First-principles data

With HSE06 with r2SCAN's spin-orbit shift, we obtain for a vertical W0.75Mo0.25Se2/PtSeS heterostructure of monolayers a computed lower sheet's gap of 2.111 eV and a computed upper sheet's gap of 1.741 eV.
With HSE06 with r2SCAN's spin-orbit shift, we obtain for CdI2 on MoS2 a computed lower sheet's gap of 2.074 eV and a computed upper sheet's gap of 3.116 eV.
Calculations on a vertical phosphorene/BiOBr heterostructure of monolayers with HSE06 with r2SCAN's spin-orbit shift yield a computed lower sheet's gap of 3.083 eV and a computed upper sheet's gap of 1.554 eV.
Calculations on ZrNCl on MoS2 with HSE06 with r2SCAN's spin-orbit shift yield a computed lower sheet's gap of 2.074 eV and a computed upper sheet's gap of 2.881 eV.
With HSE06 with r2SCAN's spin-orbit shift, we obtain for a vertical MoSi2N4/WTeSe heterostructure of monolayers a computed lower sheet's gap of 1.493 eV and a computed upper sheet's gap of 2.396 eV.
Calculations on WTe2 on SnS with HSE06 with r2SCAN's spin-orbit shift yield a computed lower sheet's gap of 2.126 eV and a computed upper sheet's gap of 1.139 eV.
With HSE06 with r2SCAN's spin-orbit shift, we obtain for a vertical MoTe2/MoSeTe heterostructure of monolayers a computed lower sheet's gap of 1.592 eV and a computed upper sheet's gap of 1.367 eV.
Calculations on a vertical SiH/MoS2 heterostructure of monolayers with HSE06 with r2SCAN's spin-orbit shift yield a computed lower sheet's gap of 2.074 eV and a computed upper sheet's gap of 2.907 eV.
Calculations on MoTeSe on WSe2 with HSE06 with r2SCAN's spin-orbit shift yield a computed lower sheet's gap of 1.720 eV and a computed upper sheet's gap of 1.592 eV.
Calculations on a vertical WSSe/MoTeS heterostructure of monolayers with HSE06 with r2SCAN's spin-orbit shift yield a computed lower sheet's gap of 1.490 eV and a computed upper sheet's gap of 1.904 eV.
Calculations on PtTeS on WS2 with HSE06 with r2SCAN's spin-orbit shift yield a computed lower sheet's gap of 2.044 eV and a computed upper sheet's gap of 1.230 eV.
With HSE06 with r2SCAN's spin-orbit shift, we obtain for a vertical ZrSe3/ZrSe2 heterostructure of monolayers a computed lower sheet's gap of 1.075 eV and a computed upper sheet's gap of 1.222 eV.
With HSE06 with r2SCAN's spin-orbit shift, we obtain for a vertical In2Se3-tet/arsenene heterostructure of monolayers a computed lower sheet's gap of 2.117 eV and a computed upper sheet's gap of 1.504 eV.
Calculations on a vertical W0.75Mo0.25Te2/PtS2 heterostructure of monolayers with HSE06 with r2SCAN's spin-orbit shift yield a computed lower sheet's gap of 2.621 eV and a computed upper sheet's gap of 1.223 eV.
Calculations on GaSe on GeH with HSE06 with r2SCAN's spin-orbit shift yield a computed lower sheet's gap of 1.952 eV and a computed upper sheet's gap of 2.983 eV.
With HSE06 with r2SCAN's spin-orbit shift, we obtain for a vertical PtSSe/MgPSe3 heterostructure of monolayers a computed lower sheet's gap of 3.039 eV and a computed upper sheet's gap of 2.111 eV.
With HSE06 with r2SCAN's spin-orbit shift, we obtain for ZrNI on ZrSSe a computed lower sheet's gap of 1.376 eV and a computed upper sheet's gap of 1.168 eV.
Calculations on a vertical InSe/ZrNCl heterostructure of monolayers with HSE06 with r2SCAN's spin-orbit shift yield a computed lower sheet's gap of 2.881 eV and a computed upper sheet's gap of 2.388 eV.
With HSE06 with r2SCAN's spin-orbit shift, we obtain for a vertical HfS2/SnSe heterostructure of monolayers (remark: unreliable, as it has next to no gap) a computed lower sheet's gap of 1.510 eV and a computed upper sheet's gap of 2.007 eV.
Calculations on a vertical W0.5Mo0.5Te2/MoSe2 heterostructure of monolayers with HSE06 with r2SCAN's spin-orbit shift yield a computed lower sheet's gap of 1.795 eV and a computed upper sheet's gap of 1.286 eV.
With HSE06 with r2SCAN's spin-orbit shift, we obtain for a vertical W0.75Mo0.25Te2/BiOBr heterostructure of monolayers (remark: unreliable, as it has next to no gap) a computed lower sheet's gap of 3.083 eV and a computed upper sheet's gap of 1.223 eV.
With HSE06 with r2SCAN's spin-orbit shift, we obtain for ZrS3 on InSe a computed lower sheet's gap of 2.388 eV and a computed upper sheet's gap of 2.013 eV.
Calculations on a vertical PtTeSe/W0.75Mo0.25S2 heterostructure of monolayers with HSE06 with r2SCAN's spin-orbit shift yield a computed lower sheet's gap of 2.048 eV and a computed upper sheet's gap of 1.131 eV.
Calculations on GaS on PbFI with HSE06 with r2SCAN's spin-orbit shift yield a computed lower sheet's gap of 2.774 eV and a computed upper sheet's gap of 3.297 eV.
Calculations on PtS2 on PtSeTe with HSE06 with r2SCAN's spin-orbit shift yield a computed lower sheet's gap of 1.131 eV and a computed upper sheet's gap of 2.621 eV.
With HSE06 with r2SCAN's spin-orbit shift, we obtain for a vertical TiNBr/W0.75Mo0.25Te2 heterostructure of monolayers (remark: unreliable, as it has next to no gap) a computed lower sheet's gap of 1.223 eV and a computed upper sheet's gap of 1.597 eV.
Calculations on a vertical phosphorene/CdI2 heterostructure of monolayers with HSE06 with r2SCAN's spin-orbit shift yield a computed lower sheet's gap of 3.116 eV and a computed upper sheet's gap of 1.554 eV.
With HSE06 with r2SCAN's spin-orbit shift, we obtain for a vertical MoS2/MoTeSe heterostructure of monolayers a computed lower sheet's gap of 1.592 eV and a computed upper sheet's gap of 2.074 eV.
Calculations on MgAl2S4 on PtTeSe with HSE06 with r2SCAN's spin-orbit shift yield a computed lower sheet's gap of 1.131 eV and a computed upper sheet's gap of 3.018 eV.
With HSE06 with r2SCAN's spin-orbit shift, we obtain for a vertical ZrS3/WSi2N4 heterostructure of monolayers a computed lower sheet's gap of 2.730 eV and a computed upper sheet's gap of 2.013 eV.
Calculations on a vertical phosphorene/antimonene heterostructure of monolayers with HSE06 with r2SCAN's spin-orbit shift yield a computed lower sheet's gap of 1.466 eV and a computed upper sheet's gap of 1.554 eV.
With HSE06 with r2SCAN's spin-orbit shift, we obtain for a vertical HfS2/In2Se3-oct heterostructure of monolayers a computed lower sheet's gap of 1.504 eV and a computed upper sheet's gap of 2.007 eV.